{"formula": "Si0.5Ge0.5(100)(2×1) at 1 ML H coverage (one H on each dimer atom)", "case": "reaction Si-H* + MoF6 → Si-MoF5* + HF, 1.22 nm² surface unit cell", "xc": "HSE06-D3(BJ)//r2SCAN+rVV10", "remark": "r2SCAN+rVV10 missed its lab check on barriers; a higher saddle may lie on the way; a structure isn't fully relaxed; one random arrangement of the alloy", "TS energy relative to separated reactants [eV]": 0.12}
{"formula": "bare Ru(0001)", "case": "reaction RuO4 → RuO3* + O* at a full inhibitor layer of (dimethylamino)dimethyl(octyl)silane (bound by SiMe2(nOct)(NMe2) → SiC12H28N* + ½ H2; 1.9 per nm²), less one molecule per cell,, 1.57 nm² cell, gas at 10 Pa", "xc": "transition-state theory on optB88-vdW//r2SCAN+rVV10", "remark": "not checked against measurements; its electronic state is in doubt; the reference layer relaxed to a lower form; with estimated vibrations", "log10 of the site-normalised net rate (s⁻¹) at 150 °C, parallel reactions not considered": 4.3, "log10 of the site-normalised net rate (s⁻¹) at 250 °C, parallel reactions not considered": 4.3, "log10 of the site-normalised net rate (s⁻¹) at 350 °C, parallel reactions not considered": 4.2}
{"formula": "bare W(110) slab", "case": "reaction Hf(NMe2)4 → Hf(NMe2)3* + NMe2* (Hf(NMe2)4 = tetrakis(dimethylamido)hafnium) at a full inhibitor layer of (3-aminopropyl)triethoxysilane (bound by APTES → SiC7H18NO2* + C2H5O*; 1.3 per nm²), 1.48 nm² surface unit cell", "xc": "r2SCAN+rVV10", "remark": "an unconfirmed saddle; the reference layer relaxed to a lower form", "dTS(Hf–N), reacting atoms [Å]": 3.29, "dTS(N–W), reacting atoms [Å]": 2.11}
{"formula": "amorphous HfO2 film surface with an areal OH density of 6.7/nm²", "case": "tetrakis(dimethylamido)hafnium adsorbed on a full inhibitor layer of benzoic acid (bound by PhCOOH + OH* → C7H5O2* + H2O; 5.0 per nm²), less one molecule per cell,, 1.19 nm² surface unit cell", "xc": "rev-vdW-DF2//r2SCAN+rVV10", "remark": "not checked against measurements; one patch of a glass that a learned potential made", "E_ads of the molecule (negative = bound) [eV]": -0.65}